TiMoAl6 [#12], (010)-oriented surface, film 7.6 angstroms in thickness by r²SCAN+D3(BJ)-ATM → work function 4.43 eV
ordered Sn0.5Ge0.5 [#166], (0001)-oriented surface, H-terminated 21.5 Å slab by PBE → distance between the film's outermost nuclei other than H 18.51 Å, shortest distance between two atoms other than H 2.490 Å
YRh2Si2 [I4/mmm], (100) surface, 6.0 Å film by PET-OMat-S (machine-learned potential) → surface energy 1.83 J/m2
Hf5CPN3 [#8] by PET-OMat-S (machine-learned potential) → volume 13.1 Å³/atom
Si2CGe [#156], neutral Si-on-Ge antisite defect (site 1 of 2), pure-element reservoirs, 32-atom supercell by MS2 (remark: doubtful: it includes the strain energy of another functional's geometry) → formation energy -0.39 eV
In2Ga2SbAs3 [#160], neutral As-on-In antisite defect (next to 3 As and 1 Sb), 32-site supercell by r2SCAN → mean outward shift of the defect site's first shell of neighbours -0.010 Å, largest shift of a host atom 0.034 Å
Ge2SbGaTe5 [#156], Bi incorporated on the Sb sublattice, 1 of 4 replaced by r2SCAN → density of states within about 0.4 eV of the Fermi level 0.287 states/eV per atom
HfTe2 [#227], In incorporated on the Hf sublattice, 1 of 16 replaced by PET-OMat-S (machine-learned potential) → substitution energy 2.12 eV